Simulation summary

At the transition-state theory on HSE06-D3(BJ)//r²SCAN+rVV10 (no better than guessing on published processes) level, the initial uptake of SnCl4 with no inhibitor on Ge(100)-(2×1), with one H on each dimer atom versus amorphous SiO2 with 4.1 OH per nm² (precursor at 10 Pa) (remark: r2SCAN+rVV10 missed its lab check on sticking probabilities; first steps on ideal surfaces, not a film's selectivity; one patch of a glass that a learned potential made; the slab has a lower form; this approach missed its lab check on selectivity; uptake on H-terminated Ge is rough; uptake on SiO2 may be too low) shows a log10 of the uptake rate on H-terminated Ge over that on SiO2 (550 °C) of -2.1.